First-principles data

## Ta2N (P-31m), dissolved Zn, rich limits set by the pure elements or spontaneous vacancies, ignoring other compounds
r²SCAN results
remark: this method missed its lab check
equilibrium activation energy for diffusion by the Ta vacancy mechanism, relative to its most stable site (Ta-rich limit): 5.93 eV
Q (V_Ta mechanism, equilibrium, N-rich, from the most stable site): 4.39 eV